Computed values

RuCl2(CO)2* → RuCl2(CO)* + CO* on Ru(0001) precovered with 9.8 O atoms/nm², surface cell area 1.02 nm² / harmonic transition-state theory on RPBE//rev-vdW-DF2 (remark: the barrier may be too high, as the path starts above the reactants' lowest state) / log10 of the forward rate constant in s⁻¹ at 200 °C: 2.7 / log10 of the forward rate constant in s⁻¹ at 300 °C: 4.5 / log10 of the forward rate constant in s⁻¹ at 400 °C: 5.8
decomposition of surface-bound SiHF<sub>2</sub> to surface-bound SiF<sub>2</sub> and hydrogen adatom on Mo(321) / harmonic transition-state theory on rev-vdW-DF2 (remark: this method missed its lab check on barriers) / log10 of the forward rate constant in s⁻¹ at 200 °C: 12.2 / log10 of the forward rate constant in s⁻¹ at 300 °C: 12.5 / log10 of the forward rate constant in s⁻¹ at 400 °C: 12.6 / log10(k<sub>rev</sub>/s⁻¹) at 300 °C, per site at unit coverages: 9.5
reaction Rh(acac)3* + O* → Rh(acac)2* + CH3C(O)2CHC(CH3)O* on Rh(111) precovered with 5.1 O per nm², 1.57 nm² cell, acac: acetylacetonate / harmonic transition-state theory on r²SCAN+rVV10//rev-vdW-DF2 (remark: the same calculation in rev-vdW-DF2 missed its lab check on clean surfaces' barriers; the barrier may be too low, as DFT didn't follow the whole path; DFT didn't follow the whole path; the slab's lower magnetic state isn't used; may be too fast, as any rise to the separated fragments isn't counted) / log10 k<sub>fwd</sub> (s⁻¹ per site, unit coverages) at 200 °C: -5.9 / log10 k<sub>fwd</sub> (s⁻¹ per site, unit coverages) at 300 °C: -2.4 / log10 k<sub>fwd</sub> (s⁻¹ per site, unit coverages) at 400 °C: 0.0
surface reaction H<sub>2</sub>* + Cl* → HCl* + H* on the Ir(111) surface / harmonic transition-state theory on RPBE//rev-vdW-DF2 (remark: only an estimate, as no saddle converged) / log10 k<sub>fwd</sub> (s⁻¹ per site, unit coverages) at 200 °C: 6.7 / log10 k<sub>fwd</sub> (s⁻¹ per site, unit coverages) at 300 °C: 7.3 / log10 k<sub>fwd</sub> (s⁻¹ per site, unit coverages) at 400 °C: 7.6 / log10(k<sub>rev</sub>/s⁻¹) at 300 °C, per site at unit coverages: 10.9